In₅AlN₄P₂ (R3)
functional: PET-OMAD-S (machine-learned potential)
shear modulus (Hill average): 42.19 GPa
Young's modulus (Hill average): 111.0 GPa
elastic constant C11: 154.8 GPa
elastic constant C12: 72.43 GPa
elastic constant C13: 62.61 GPa
elastic constant C33: 200.4 GPa

AlGa2N3 (Cmc21)
functional: GGA-PBEsol
lowest optical phonon at the zone centre (negative if imaginary): 151.6 cm⁻¹
mean electronic relative permittivity: 5.328
long-wavelength refractive index (mean over directions): 2.308